r2SCAN meta-GGA run on Pca2_1 ZrO2:(Y,Ga) with 3.12% Y and 3.12% Ga on the cation sublattice and 1.56% charge-compensating V_O on the O sublattice, no applied stress, random alloy modelled by one Zr30YGaO63 SQS, single-domain, axis convention: 1 the longest axis, 3 parallel to P on the fluorite-referenced branch (remark: not checked against measurements) finished: elastic constant C44 = 74 GPa, elastic constant C55 = 68 GPa, elastic constant C66 = 105 GPa